DFT results

Compound & Symmetry & Case & Functional & Remark & Result \\
\hline
LaZn2Al2 & I4/mmm & - & r2SCAN, from the Fermi surface & - & directionally averaged Drude plasma energy 4.75 eV \\
Ca2SnO4 & Pbam & - & GGA-PBEsol & - & formation energy -2.58 eV per atom \\
Ce2NiGa10 & I4/mmm & - & r²SCAN & the magnetic order is undecided & largest local moment 1.01 μ_B; magnetic polarization J 0.00 T; magnitude of the spin polarization at the Fermi level 0.00 %; lowest energy among non-FM spin configurations, referenced to FM 0.0 meV per magnetic atom \\
Zr4Zn2N & Fd-3m & - & r²SCAN & - & surface energy of the most stable facet and termination 1.76 J/m^2; work function Φ for the most stable facet and termination 4.04 eV \\
ZnTeF6 & R-3 & - & HSE & - & calculated minimum direct energy gap 5.43 eV; calculated energy gap including spin-orbit interaction 4.84 eV \\
Sr3P3N7 & P2/c & - & HSE & - & calculated minimum direct energy gap 4.66 eV; calculated energy gap including spin-orbit interaction 4.54 eV \\
(0001) Gd2Al3 surface & R-3m & - & r²SCAN & on (0001), with the saddle 0.32 eV below the gas & energy barrier for dissociating gaseous H2O on the surface (r²SCAN) 0.00 eV \\
Sb4S3 & R-3m & (11-23) surface & r2SCAN+rVV10 & - & E_vac − E_F 4.25 eV \\